Formula  Space group  Case  Functional  Result
ZrFeH2  Cmmm  on the lattice of TiFeH2  DFT (PBE)  nearest-neighbor distance averaged over all atoms 1.844 Å; Zr-site bond length averaged over the 7 nearest neighbours 2.076 Å
ordered Ta0.25Nb0.75O2  C2/m  uniaxial ε_[100] = +2%, ε⊥ = 0  DFT (PBE)  nearest-neighbor distance averaged over all atoms 2.048 Å; min. O–1NN distance 2.036 Å; largest O–ligand distance in the first coordination shell 2.101 Å
TaSe2  -  sheet  DFT (PBEsol)  nearest-neighbor distance averaged over all atoms 2.587 Å; separation of the outermost nuclei along the surface normal 3.339 Å; unit-cell parameter a 3.423 Å; Ta-site bond length averaged over the 6 nearest neighbours 2.587 Å
Zn2SnGeO6  R3  ε_biax = +1.6% in the (10-10) plane, all other strains zero  DFT (PBEsol)  nearest-neighbor distance averaged over all atoms 1.961 Å; min. Sn–1NN distance 2.055 Å; largest Sn–ligand distance in the first coordination shell 2.156 Å
HfZr3CN3  P3m1  under +1.5% shear between [1-100] and [0001]  r2SCAN meta-GGA  nearest-neighbor distance averaged over all atoms 2.268 Å; min. Zr–1NN distance 2.272 Å; largest Zr–ligand distance in the first coordination shell 2.385 Å
WMoSeTe3  P3m1  ε_biax = +2.4% in the (0001) plane, all other strains zero  rev-vdW-DF2  nearest-neighbor distance averaged over all atoms 2.697 Å; min. Mo–1NN distance 2.593 Å; largest Mo–ligand distance in the first coordination shell 2.754 Å
ordered Cd0.5Zn0.5Cl2  C2/m  under +3% shear between [010] and [001]  PBE+D3(BJ)  nearest-neighbor distance averaged over all atoms 2.497 Å; min. Cd–1NN distance 2.602 Å; largest Cd–ligand distance in the first coordination shell 2.652 Å
Mn2FeO3  P2/m  ε_biax = -2.25% in the (001) plane, all other strains zero  DFT (PBE)  nearest-neighbor distance averaged over all atoms 2.145 Å; min. Mn–1NN distance 2.120 Å; largest Mn–ligand distance in the first coordination shell 2.178 Å
TaSiC2  P3m1  +1.5% biaxial strain in the (0001) plane, other dimensions held  DFT (PBE)  nearest-neighbor distance averaged over all atoms 1.989 Å; min. Ta–1NN distance 2.041 Å; largest Ta–ligand distance in the first coordination shell 2.179 Å
Ga2NAs  P-4m2  under +0.75% shear between [001] and [110]  DFT (PBE)  nearest-neighbor distance averaged over all atoms 2.164 Å; min. Ga–1NN distance 2.088 Å; largest Ga–ligand distance in the first coordination shell 2.091 Å
MgZn3Se4  P3m1  +4.5% biaxial strain in the (0001) plane, other dimensions held  DFT (PBE)  nearest-neighbor distance averaged over all atoms 2.541 Å; min. Se–1NN distance 2.515 Å; largest Se–ligand distance in the first coordination shell 2.647 Å
CoNi3Si8  R-3m  ε_biax = +1% in the (0001) plane, all other strains zero  DFT (PBE)  nearest-neighbor distance averaged over all atoms 2.335 Å; min. Si–1NN distance 2.294 Å; largest Si–ligand distance in the first coordination shell 2.726 Å